PBEsol gives Mn_6/RuO2(110) (clean surface) (most stable flat-lying geometry) (remark: the slab's magnetism may be an artefact) a minimum Mn–Mn distance within the cluster of 2.24 Å, a minimum distance to surface O atoms of 1.79 Å, a Bader net charge on the supported cluster (positive = electron-deficient) of 4.35 e, a sum of the Hirshfeld spin moments of the cluster atoms of 1.7 μ_B and an adhesion energy of the cluster to the support, without cluster relaxation energy (positive = attractive) of 17.15 eV.

DD-PBE0 on HSE06 geometries gives Si-site Pt in 4H-silicon carbide (4H polytype, charge +1, spin 1/2, on the hexagonal site of Si, about Cs symmetry, nucleus: Si with 4 C at 1.87 to 1.90 Å, 3.14 Å from the atom with the most spin) a ∫(ρ↑ − ρ↓) dV over the atom's Voronoi cell of 0.016 electrons.

RPBE ΔSCF on r2SCAN+rVV10 geometries predicts that a surface Cu atom (bonded to 8 Cu, and to C of the adsorbate; 0.1 Å above the adsorbate-free surface's top heavy atom) beside intact adsorbed hexafluoroacetylacetone (enol) on clean Cu(100) surface (coverage = 0.99/nm2) (remark: its lab check passed, but had no case like this) has a Cu 2p3/2 binding energy (referenced to the Fermi level, calibrated to one measured line) of 932.78 eV and a Cu 2p3/2 CLS relative to the substrate component of -0.03 eV.

RPBE//rev-vdW-DF2 predicts that AlH(CH3) on Al-precovered (17.2 nm⁻²), Al-terminated Al3Ta(110) (simulation cell of 1.4 nm² in the surface plane) (remark: the same calculation in rev-vdW-DF2 missed its lab check on clean surfaces) has a reaction energy for formation from Al(s) and CH4(g) of 0.56 eV and a change in adsorption energy relative to the clean surface (positive = weaker binding) of 0.18 eV.